Relaxed structures from a DFT study of these cases:
- C on O's site with added F near the interface of amorphous Al2O3 on amorphous InGaZnO4
- C on O's site near the interface of amorphous Al2O3 on amorphous InGaZnO4

They can include metastable forms and reference structures, such as a clean host or a free molecule. Learned potentials proposed many of the starting structures, and made any amorphous part.

A periodic cell (Al52CFGa20In20O157Zn20, charge +5), relaxed in r2SCAN:
271
Lattice="11 0 0 0 11 0 0 0 25.6374" pbc="T T T"
O 0.268 9.881 0.249
Ga 8.278 3.629 0.334
O 7.562 9.422 0.28
In 2.564 3.88 0.51
Zn 6.889 0.198 0.58
Zn 3.523 0.498 0.644
O 5.664 7.169 0.704
Ga 5.702 5.266 1.027
In 10.926 6.083 1.022
In 9.424 9.002 1.014
O 8.987 5.209 1.066
O 1.369 7.669 1.148
O 5.91 3.108 1.224
In 3.535 7.426 1.157
O 3.861 5.287 1.408
O 3.14 2.121 1.705
O 9.026 2.566 1.703
Zn 10.929 2.887 1.677
O 3.301 9.867 1.702
O 0.418 0.958 1.754
Zn 1.443 9.585 1.823
O 0.905 4.507 2.141
O 5.852 0.141 2.368
O 9.707 7.432 2.499
Ga 5.717 1.983 2.604
O 8.908 10.389 2.582
O 6.447 5.504 2.795
Zn 8.52 5.669 2.913
Ga 10.438 0.262 3.102
O 4.245 7.722 3.167
Ga 2.83 1.984 3.489
O 0.492 9.716 3.548
Zn 8.692 2.731 3.577
In 4.173 9.875 3.572
Zn 4.959 4.622 3.798
O 4.594 2.633 3.949
Ga 1.445 4.953 3.862
O 1.236 6.814 3.88
Ga 10.807 7.951 3.883
O 7.025 1.844 3.999
In 7.384 10.719 3.958
In 6.066 7.225 4.112
O 1.593 3.05 4.262
O 9.293 4.402 4.305
O 2.917 0.445 4.542
O 10.053 1.389 4.497
O 3.252 5.15 4.534
Zn 3.051 7.119 4.665
O 5.927 9.37 4.655
O 7.913 6.906 4.966
Zn 1.529 10.065 5.2
Zn 10.968 3.095 5.409
O 6.174 4.374 5.416
O 3.056 8.92 5.399
Ga 5.874 2.555 5.57
O 10.537 8.176 5.688
O 0.843 4.913 5.826
O 8.36 10.236 5.824
In 8.192 4.962 5.973
O 4.984 6.851 5.961
In 2.737 3.988 6.253
In 9.755 0.694 6.535
Zn 0.157 6.521 6.473
Zn 2.958 1.022 6.63
O 7.169 1.77 6.601
O 4.287 2.5 6.644
In 8.588 8.165 6.58
In 4.769 8.759 6.644
O 0.588 10.625 6.789
O 9.723 2.795 6.938
O 1.528 2.401 6.977
O 4.869 10.803 7.124
Zn 5.525 5.498 7.279
O 9.362 6.234 7.332
In 6.973 10.859 7.418
O 6.784 8.722 7.686
O 7.211 4.625 7.864
O 1.33 7.513 7.938
O 3.807 4.637 7.965
Ga 0.404 9.223 7.951
O 8.668 0.529 8.437
In 7.862 2.661 8.474
In 0.151 2.979 8.499
O 9.684 8.852 8.461
Ga 4.252 2.788 8.636
O 4.078 8.902 8.79
O 3.241 1.089 8.869
O 5.864 1.997 9.024
Zn 8.475 5.605 9.011
Ga 4.514 10.783 8.983
Zn 0.88 5.989 9.128
O 5.358 6.362 9.246
Ga 2.505 8.22 9.386
O 9.387 3.917 9.485
O 1.365 9.641 9.53
O 1.361 4.228 9.641
O 0.037 1.293 9.662
Ga 3.896 5.41 9.728
In 6.113 8.214 9.68
Zn 1.748 0.507 10.022
Ga 9.578 8.071 10.121
O 5.91 10.374 10.132
O 7.951 7.148 10.229
O 2.592 6.653 10.332
O 3.926 3.656 10.352
In 9.434 0.345 10.483
O 10.754 6.742 10.526
O 8.039 1.87 10.703
Zn 6.167 1.502 10.828
Ga 2.2 3.438 11.226
O 9.695 9.469 11.332
In 9.391 3.238 11.514
O 2.086 1.65 11.576
F 3.115 9.791 11.725
O 5.421 8.406 11.883
In 0.96 5.978 12.028
Zn 7.66 6.397 12.09
O 0.208 3.881 12.209
O 5.154 1.191 12.369
O 8.169 4.633 12.417
Zn 5.284 10.306 12.368
O 2.631 4.771 12.468
O 5.458 6.295 12.463
C 4.833 7.407 12.474
O 10.12 1.132 12.586
Ga 0.958 1.251 12.959
O 3.703 7.532 13.066
Ga 9.892 9.012 13.113
O 8.343 7.883 13.188
O 0.667 8.169 13.338
Ga 2.323 9.167 13.265
Zn 4.256 4.831 13.401
Ga 5.88 2.072 13.77
O 7.711 2.187 13.821
O 5.842 3.91 13.943
O 0.036 5.766 13.856
O 1.542 10.747 13.851
Al 7.784 4.044 14.04
Al 0.078 4.022 14.144
O 6.343 10.146 14.121
O 0.987 2.493 14.263
Ga 7.162 8.542 14.405
O 9.546 9.951 14.631
In 9.294 1.131 14.737
O 9.44 3.661 14.828
Al 0.504 7.071 14.872
O 7.537 5.612 14.989
O 3.158 9.166 14.952
O 4.154 5.734 15.276
O 5.721 7.593 15.297
O 5.328 1.456 15.437
Al 3.76 7.53 15.443
O 2.055 6.783 15.543
Al 2.041 10.443 15.615
O 3.127 3.416 15.746
Al 5.878 5.652 15.733
Al 6.201 10.951 15.73
O 0.746 4.279 15.949
O 10.144 7.347 15.92
Al 1.442 2.512 16.024
Al 2.493 5.052 16.03
O 7.874 0.257 16.24
O 2.331 1.016 16.244
Al 8.566 6.488 16.215
O 8.014 8.368 16.157
Al 9.819 9.115 16.286
O 0.571 9.641 16.273
O 10.573 1.842 16.427
Al 4.603 2.777 16.44
Al 9.764 3.473 16.678
O 5.772 4.124 16.736
O 5.499 9.746 16.805
Al 6.417 8.189 17.012
O 8.056 2.747 17.244
O 8.936 5.048 17.18
O 6.805 6.393 17.31
O 3.975 7.671 17.324
O 2.763 10.156 17.586
Al 7.28 4.262 17.651
Al 7.901 1.101 17.802
O 2.53 5.233 17.793
Al 4.201 9.332 17.917
O 4.311 1.982 17.954
O 1.568 2.582 17.997
Al 1.04 9.594 17.996
Al 2.667 1.074 18.117
O 10.111 9.13 18.306
Al 2.739 6.861 18.383
O 10.345 3.474 18.464
O 1.367 7.957 18.495
O 6.47 0.493 18.638
Al 10.917 1.762 18.63
Al 1.197 4.282 18.632
O 9.348 0.796 18.743
O 6.747 8.464 18.733
O 0.908 0.181 18.77
O 0.152 5.719 18.823
Al 9.491 5.016 19.168
Al 7.231 6.744 19.183
O 8.979 6.835 19.198
Al 10.724 7.404 19.195
O 7.474 4.751 19.33
Al 5.129 1.508 19.488
Al 9.48 10.269 19.608
O 4.556 9.32 19.663
Al 6.384 9.947 19.83
O 3.352 0.853 19.85
O 3.449 6.718 19.973
O 1.892 4.213 20.331
O 0.484 1.875 20.4
O 5.951 6.369 20.359
O 6.004 2.793 20.456
O 8.013 10.143 20.499
Al 1.002 0.154 20.679
Al 6.15 4.602 20.825
Al 4.849 7.735 20.793
O 2.103 9.72 20.821
O 5.576 0.343 20.888
O 9.767 4.726 20.896
O 0.127 7.465 20.925
O 10.489 10.275 21.005
Al 3.769 10.471 20.955
Al 2.946 5.441 21.09
Al 1.289 2.965 21.466
O 6.211 8.769 21.464
O 4.381 4.557 21.67
Al 6.611 1.654 21.833
Al 0.039 5.782 21.778
Al 1.679 8.144 21.759
O 3.613 8.181 22.049
Al 7.606 9.603 22.142
O 8.286 2.318 22.237
O 1.792 6.244 22.156
O 7.21 4.827 22.311
Al 8.913 4.169 22.377
O 0.997 0.439 22.487
O 2.677 2.447 22.515
O 0.352 3.899 22.604
Al 10.626 10.203 22.831
O 3.859 10.912 22.755
Al 4.136 3.345 22.948
O 6.997 0.083 23.013
O 9.074 9.048 22.977
O 5.611 2.377 23.142
O 9.779 5.915 23.061
Al 2.452 0.829 23.294
O 0.79 8.831 23.258
Al 6.597 5.71 23.727
O 5.044 6.404 23.667
Al 9.267 7.428 23.741
Al 4.148 7.869 23.682
Al 5.346 10.794 23.723
Al 8.724 1.689 23.852
O 10.021 0.499 24.171
O 9.312 3.497 24.231
O 7.59 7.118 24.241
Al 0.103 3.876 24.318
O 5.372 9.097 24.256
O 4.058 3.424 24.726
O 2.849 8.035 24.834
O 2.124 0.506 24.954
Al 5.717 2.606 25.036
Al 1.065 8.376 24.996
O 6.665 4.537 25.116
O 1.044 5.099 25.149
O 5.188 0.766 25.23
O 7.516 1.894 25.174
O 10.285 7.626 25.191
Al 6.538 8.175 25.223
O 0.577 2.558 25.398
Al 0.426 0.72 25.506

A periodic cell (Al52CFGa20In20O157Zn20, charge +5), relaxed in r2SCAN:
271
Lattice="11 0 0 0 11 0 0 0 25.6374" pbc="T T T"
O 0.277 9.845 0.212
Ga 8.262 3.544 0.321
O 7.597 9.378 0.258
Zn 6.927 0.161 0.506
In 2.563 3.826 0.48
Zn 3.538 0.461 0.563
O 5.745 7.111 0.733
Ga 5.7 5.193 1.001
In 10.963 6.016 0.992
In 9.463 8.944 0.988
O 9.043 5.075 1.089
In 3.544 7.37 1.068
O 1.374 7.638 1.111
O 5.942 3.015 1.198
O 3.862 5.252 1.329
O 3.425 9.739 1.48
O 3.19 2.081 1.618
O 9.015 2.416 1.648
Zn 10.911 2.808 1.637
O 0.474 0.901 1.725
Zn 1.561 9.607 1.712
O 0.939 4.377 2.114
O 5.975 0.05 2.314
O 9.814 7.34 2.42
Ga 5.789 1.875 2.574
O 9.033 10.285 2.597
O 6.476 5.316 2.751
Zn 8.62 5.593 2.924
O 4.334 7.655 3.036
Ga 10.577 0.15 3.104
Ga 2.878 1.82 3.383
In 4.34 9.779 3.355
Zn 8.728 2.563 3.511
O 0.653 9.617 3.454
O 1.427 6.645 3.747
Ga 0.045 7.826 3.703
Zn 5.065 4.463 3.831
Ga 1.558 4.783 3.817
In 6.208 7.162 3.829
O 4.648 2.46 3.93
O 7.081 1.712 4.02
In 7.556 10.646 3.986
O 3.007 0.189 4.172
O 1.669 2.842 4.262
O 9.364 4.194 4.278
O 10.163 1.244 4.518
O 3.342 4.934 4.526
O 6.087 9.275 4.547
Zn 3.223 6.936 4.568
O 8.052 6.706 4.701
Zn 1.765 9.915 5.08
Zn 10.862 3.061 5.276
O 3.231 8.734 5.292
O 6.263 4.087 5.433
O 10.743 8.033 5.484
Ga 5.857 2.263 5.561
O 5.163 6.697 5.634
O 0.898 4.715 5.716
O 8.675 10.156 5.808
In 8.254 4.832 5.904
In 2.733 3.612 6.135
In 8.848 8.025 6.286
Zn 0.347 6.391 6.374
In 4.971 8.585 6.417
In 10.178 0.514 6.609
O 4.276 2.115 6.639
O 7.056 1.438 6.682
O 1.046 10.428 6.835
Zn 5.619 5.305 6.936
O 9.827 2.626 6.952
Zn 2.851 0.602 7.139
O 1.589 2.138 7.107
O 9.441 6.138 7.135
O 7.017 8.488 7.301
O 4.561 10.329 7.432
In 7.342 10.568 7.488
O 3.955 4.425 7.748
O 1.435 7.244 7.714
O 7.354 4.462 7.854
Ga 0.886 8.966 8.021
O 8.934 0.516 8.444
In 8.007 2.515 8.382
O 10.061 8.863 8.408
Ga 4.369 2.705 8.517
O 5.404 6.518 8.545
In 0.259 2.834 8.573
Zn 8.753 5.505 8.858
Ga 5.035 0.063 9.058
O 3.463 1.067 9.144
O 5.927 1.803 9.091
Zn 1.199 5.978 9.141
In 6.562 7.985 9.32
Ga 4.204 5.425 9.366
O 9.584 3.862 9.491
O 1.917 9.521 9.53
O 6.545 10.11 9.511
O 1.529 4.121 9.571
O 0.226 1.097 9.727
O 2.906 6.466 10.017
O 8.322 7.071 10.078
Ga 9.895 8.137 10.08
Zn 1.956 0.436 10.235
O 4.314 3.722 10.21
Ga 2.795 8.22 10.428
O 0.159 6.923 10.539
In 9.474 0.434 10.554
O 4.651 8.669 10.631
O 8.059 2.013 10.685
Zn 6.167 2.112 11.002
Ga 2.569 3.52 10.998
O 5.904 7.039 11.42
O 9.723 9.517 11.37
O 2.09 1.871 11.634
In 9.398 3.436 11.56
C 5.263 8.111 11.655
Zn 7.803 6.548 12.005
F 3.151 10.405 12.046
O 2.424 7.9 12.187
O 2.654 4.764 12.305
In 1.125 6.217 12.276
O 7.926 4.719 12.364
O 5.188 1.537 12.487
O 10.786 4.589 12.531
O 10.073 1.465 12.586
O 5.284 8.698 12.77
Ga 0.919 1.518 12.995
Zn 4.89 10.7 12.973
O 8.092 8.042 13.201
Ga 9.648 9.078 13.196
Ga 1.948 9.301 13.216
O 0.281 8.263 13.615
Zn 3.484 4.308 13.875
O 1.316 10.916 13.874
Ga 5.826 2.375 13.974
O 7.64 2.512 13.988
O 5.457 4.199 14.045
Al 7.876 4.308 14.072
O 0.97 2.812 14.262
Al 0.056 4.348 14.293
Ga 6.76 8.641 14.348
O 1.007 5.882 14.436
O 6.227 10.416 14.356
O 9.35 10.141 14.647
In 9.14 1.237 14.774
O 2.972 9.182 14.831
O 9.424 4.09 14.895
O 7.338 5.727 15.02
O 3.733 5.944 15.156
Al 5.534 5.572 15.326
Al 0.509 7.49 15.263
O 5.492 7.589 15.35
O 5.245 1.673 15.584
Al 3.613 7.683 15.643
Al 1.91 10.492 15.61
O 2.969 3.599 15.713
O 9.9 7.456 15.928
Al 6.123 0.144 15.982
Al 1.234 2.584 16.069
Al 2.152 5.295 16.057
O 7.74 8.492 16.098
O 2.171 1.098 16.213
O 0.455 9.521 16.156
O 10.399 1.983 16.308
O 0.539 4.309 16.265
Al 8.345 6.631 16.272
O 1.915 7.178 16.298
Al 9.493 9.248 16.279
O 7.826 0.427 16.358
Al 4.432 2.993 16.551
Al 9.687 3.67 16.725
O 5.55 4.38 16.736
O 5.33 9.844 16.855
Al 6.193 8.203 17.065
O 7.889 2.985 17.218
O 8.872 5.226 17.245
O 6.832 6.516 17.451
O 4.02 7.773 17.458
O 2.582 10.171 17.495
Al 7.127 4.56 17.613
O 2.467 5.253 17.826
Al 7.811 1.363 17.866
Al 0.791 9.642 17.93
O 4.115 2.126 18.001
O 1.417 2.597 18.019
Al 4.05 9.457 17.98
Al 2.508 1.122 18.116
O 9.874 9.391 18.141
Al 2.538 6.965 18.289
O 10.219 3.535 18.517
O 6.339 0.647 18.573
Al 1.103 4.34 18.604
O 0.779 0.226 18.745
O 1.168 8.108 18.655
O 9.226 1.006 18.837
Al 10.814 1.867 18.774
O 6.677 8.594 18.752
O 0.074 5.771 18.862
Al 9.378 5.077 19.218
Al 7.192 6.899 19.25
O 7.418 4.833 19.359
O 8.935 6.955 19.384
Al 10.671 7.392 19.383
Al 5.012 1.599 19.484
Al 9.365 10.406 19.567
O 4.468 9.4 19.685
O 3.244 0.849 19.816
Al 6.299 10.033 19.83
O 3.307 6.807 19.911
O 1.841 4.225 20.297
O 5.944 2.846 20.43
O 5.865 6.435 20.353
O 0.449 1.876 20.458
O 7.924 10.278 20.493
Al 0.952 0.131 20.671
Al 4.755 7.786 20.731
Al 6.107 4.66 20.795
O 5.489 0.418 20.858
O 9.741 4.719 20.924
O 2.064 9.721 20.851
O 10.424 10.258 20.942
Al 2.908 5.474 21.013
Al 3.702 10.511 20.963
O 0.083 7.431 21.073
O 6.148 8.825 21.427
Al 1.306 2.984 21.456
O 4.334 4.589 21.625
Al 6.566 1.683 21.794
Al 1.677 8.117 21.787
Al 0.047 5.716 21.852
O 3.592 8.158 22.05
Al 7.57 9.612 22.107
O 8.249 2.311 22.19
O 1.806 6.215 22.171
O 7.167 4.839 22.289
Al 8.851 4.16 22.37
O 0.955 0.414 22.473
O 2.686 2.422 22.472
O 0.393 3.909 22.606
O 3.833 10.893 22.75
Al 10.588 10.166 22.797
Al 4.12 3.373 22.917
O 9.036 9.014 22.921
O 6.958 0.079 22.982
O 5.6 2.413 23.106
O 9.757 5.848 23.108
Al 2.419 0.817 23.265
O 0.77 8.829 23.252
Al 6.583 5.678 23.735
O 5.019 6.342 23.726
Al 9.252 7.399 23.707
Al 4.146 7.814 23.66
Al 5.328 10.737 23.695
Al 8.701 1.652 23.793
O 9.979 0.445 24.131
O 9.287 3.449 24.185
O 7.58 7.087 24.215
O 5.369 9.044 24.248
Al 0.067 3.841 24.302
O 4.049 3.394 24.697
O 2.822 7.968 24.771
O 2.104 0.493 24.92
Al 5.705 2.564 24.993
Al 1.05 8.335 24.968
O 7.509 1.85 25.12
O 6.674 4.484 25.104
O 1.045 5.04 25.127
O 5.2 0.73 25.176
O 10.283 7.581 25.152
Al 6.553 8.137 25.219
O 0.521 2.504 25.357
Al 0.405 0.675 25.464

A periodic cell (Al52CFGa20In20O157Zn20, charge +5), relaxed in r2SCAN:
271
Lattice="11 0 0 0 11 0 0 0 25.6374" pbc="T T T"
O 0.295 9.899 0.25
Ga 8.274 3.643 0.341
O 7.587 9.442 0.27
Zn 6.958 0.244 0.475
Zn 3.55 0.5 0.547
In 2.578 3.888 0.505
O 5.668 7.218 0.754
Ga 5.713 5.299 1.033
In 10.921 6.084 1.049
In 9.454 9.012 1.004
O 8.986 5.187 1.141
O 5.946 3.14 1.2
In 3.513 7.425 1.16
O 1.359 7.679 1.151
O 3.869 5.299 1.418
O 3.385 9.775 1.468
O 3.219 2.11 1.638
O 9.036 2.506 1.654
Zn 10.925 2.869 1.668
O 0.509 0.964 1.781
Zn 1.522 9.611 1.805
O 0.918 4.461 2.145
O 5.941 0.17 2.239
Ga 5.711 1.991 2.55
O 9.731 7.436 2.483
O 9.022 10.403 2.561
O 6.393 5.519 2.821
Zn 8.485 5.733 2.972
Ga 10.552 0.243 3.142
In 4.429 9.915 3.247
O 4.149 7.783 3.256
Ga 2.816 1.851 3.398
Zn 8.657 2.675 3.505
O 0.585 9.681 3.54
Zn 4.907 4.613 3.772
O 1.273 6.772 3.849
O 4.562 2.574 3.909
Ga 1.448 4.902 3.854
Ga 10.867 7.929 3.854
In 7.515 10.739 3.916
O 7.003 1.813 3.965
In 6.031 7.283 4.127
O 3.013 0.179 4.168
O 1.627 2.893 4.272
O 9.238 4.3 4.306
O 6.033 9.418 4.526
O 10.062 1.301 4.558
O 3.224 5.099 4.56
Zn 3.018 7.101 4.794
O 7.907 6.825 4.866
Zn 1.771 9.974 5.101
Zn 10.791 3.053 5.332
O 6.07 4.264 5.423
Ga 5.719 2.43 5.517
O 10.544 8.108 5.636
O 0.743 4.762 5.691
O 8.478 10.194 5.8
In 8.093 4.888 5.922
O 5.006 6.865 5.954
O 2.761 8.624 5.994
In 2.644 3.751 6.132
Zn 0.104 6.378 6.416
In 8.64 8.101 6.534
O 6.983 1.694 6.589
O 4.093 2.149 6.581
In 9.933 0.513 6.675
O 0.877 10.552 6.827
O 9.645 2.62 6.984
In 4.575 8.563 7.004
Zn 2.55 0.773 7.103
O 1.415 2.352 7.099
Zn 5.53 5.383 7.124
O 9.252 6.152 7.226
In 6.958 10.723 7.22
O 4.901 10.579 7.365
O 3.856 4.462 7.724
O 6.854 8.613 7.67
O 7.186 4.482 7.865
O 1.091 7.148 7.88
Ga 0.738 8.951 7.859
O 9.903 8.931 8.342
O 8.536 0.445 8.431
In 7.834 2.543 8.399
Ga 4.226 2.559 8.461
In 0.049 2.957 8.545
Zn 8.441 5.593 8.929
O 3.234 0.886 9.011
O 5.766 1.677 9.082
O 5.397 6.316 9.069
O 4.204 8.853 9.2
Ga 4.758 10.793 9.247
Zn 0.781 5.965 9.329
Ga 3.899 5.313 9.397
O 9.405 3.985 9.51
O 10.937 1.157 9.587
O 1.468 9.444 9.574
O 1.231 4.141 9.727
In 6.277 8.112 9.671
O 2.604 6.414 10.035
Ga 9.799 8.265 10.026
Zn 1.631 0.379 10.05
O 3.942 3.527 10.068
O 8.168 7.216 10.124
Ga 2.754 8.252 10.166
In 9.243 0.403 10.463
O 6.066 10.131 10.504
O 8.018 2.059 10.707
Zn 6.075 2.171 10.9
O 10.703 6.864 10.865
Ga 2.338 3.408 11.033
O 6.085 4.433 11.134
O 9.747 9.606 11.359
O 1.925 1.702 11.524
In 9.507 3.373 11.548
C 5.979 5.442 11.69
Zn 8.866 6.526 11.927
O 2.574 7.961 11.994
F 3.577 10.284 12.031
O 5.832 6.508 12.138
In 1.341 6.232 12.221
O 2.808 4.685 12.255
O 8.28 4.835 12.446
Zn 5.537 10.627 12.354
O 5.294 1.557 12.463
O 0.024 4.485 12.461
O 10.084 1.438 12.674
Ga 0.936 1.419 13.024
Ga 2.284 9.326 13.13
O 8.394 7.973 13.178
Ga 9.892 9.128 13.184
O 0.494 8.254 13.585
O 1.486 10.845 13.83
Ga 5.944 2.418 13.895
Zn 3.557 4.248 13.877
O 7.754 2.573 13.997
O 5.549 4.234 13.969
Al 8.098 4.332 14.098
O 6.348 10.168 14.084
O 1.132 2.752 14.245
Al 0.241 4.302 14.243
O 1.177 5.842 14.368
Ga 7.099 8.497 14.367
O 9.505 10.111 14.677
In 9.232 1.232 14.768
O 3.115 9.128 14.822
O 9.624 4.08 14.901
O 7.493 5.703 15.042
O 3.877 5.91 15.167
Al 0.678 7.424 15.198
Al 5.677 5.539 15.293
O 5.664 7.551 15.257
O 5.329 1.603 15.448
Al 3.763 7.65 15.621
Al 2.047 10.45 15.58
Al 6.173 0.035 15.687
O 3.108 3.561 15.706
O 10.075 7.394 15.912
Al 1.367 2.556 16.065
Al 2.315 5.258 16.081
O 7.922 8.447 16.12
O 7.811 0.422 16.219
O 2.278 1.058 16.201
O 0.703 4.293 16.249
O 0.596 9.521 16.184
O 10.523 1.962 16.304
Al 8.499 6.592 16.305
O 2.057 7.139 16.276
Al 9.72 9.178 16.281
Al 4.578 2.907 16.492
Al 9.821 3.641 16.723
O 5.69 4.306 16.673
O 5.466 9.816 16.733
Al 6.314 8.176 17.032
O 8.008 2.933 17.209
O 8.979 5.176 17.252
O 6.93 6.489 17.428
O 4.186 7.762 17.425
O 2.737 10.158 17.496
Al 7.232 4.503 17.603
Al 7.857 1.281 17.784
O 2.595 5.238 17.85
Al 4.229 9.462 17.939
O 4.255 2.067 17.953
O 1.535 2.583 18.007
Al 0.973 9.626 17.95
Al 2.626 1.106 18.107
O 10.038 9.28 18.19
Al 2.688 6.956 18.282
O 10.331 3.516 18.511
O 6.441 0.599 18.614
Al 1.197 4.335 18.598
O 1.326 8.079 18.642
O 0.896 0.215 18.739
O 9.318 0.914 18.716
Al 10.902 1.832 18.723
O 6.752 8.594 18.724
O 0.156 5.774 18.832
Al 9.47 5.075 19.203
Al 7.266 6.885 19.23
O 7.484 4.822 19.346
O 9.01 6.94 19.328
Al 10.752 7.422 19.307
Al 5.11 1.59 19.482
Al 9.448 10.363 19.558
O 4.553 9.417 19.67
O 3.34 0.88 19.813
Al 6.384 10.043 19.829
O 3.418 6.811 19.916
O 1.888 4.243 20.308
O 0.499 1.889 20.432
O 6 2.863 20.436
O 5.953 6.454 20.356
O 8.008 10.264 20.497
Al 1.008 0.157 20.674
Al 6.166 4.677 20.794
Al 4.829 7.8 20.755
O 2.126 9.759 20.849
O 5.564 0.429 20.881
O 9.797 4.751 20.919
O 10.488 10.282 20.948
Al 2.955 5.498 21.014
O 0.136 7.48 21.018
Al 3.773 10.534 20.955
O 6.211 8.846 21.437
Al 1.313 3.013 21.46
O 4.385 4.622 21.627
Al 6.611 1.724 21.817
Al 0.077 5.784 21.832
Al 1.713 8.161 21.779
O 3.634 8.196 22.054
Al 7.615 9.656 22.123
O 8.294 2.365 22.22
O 1.838 6.255 22.155
O 7.214 4.884 22.298
Al 8.905 4.218 22.38
O 0.986 0.456 22.474
O 2.704 2.469 22.48
O 0.406 3.941 22.623
O 3.864 10.945 22.743
Al 10.628 10.212 22.807
Al 4.141 3.418 22.919
O 9.077 9.072 22.948
O 6.996 0.123 23.001
O 5.628 2.471 23.115
O 9.783 5.925 23.087
Al 2.449 0.86 23.263
O 0.799 8.861 23.262
Al 6.61 5.741 23.729
O 5.049 6.406 23.719
Al 9.269 7.455 23.733
Al 4.148 7.863 23.686
Al 5.353 10.797 23.697
Al 8.746 1.727 23.828
O 10.019 0.513 24.158
O 9.322 3.525 24.222
O 7.593 7.152 24.246
Al 0.108 3.891 24.328
O 5.367 9.109 24.256
O 4.06 3.47 24.703
O 2.829 7.987 24.811
O 2.119 0.536 24.916
Al 5.721 2.65 24.998
Al 1.067 8.379 24.994
O 7.524 1.935 25.133
O 6.687 4.579 25.118
O 5.21 0.808 25.169
O 1.039 5.108 25.176
O 10.29 7.638 25.183
Al 6.537 8.201 25.236
O 0.567 2.56 25.397
Al 0.436 0.725 25.496
